DFT-LDA gives CuRh3 [I4/mmm] an electronic density of states near the Fermi level (within about 0.2 eV) of 1.132 states/eV per atom and a ⟨v$_{F}$⟩ of 3.247 10⁵ m/s.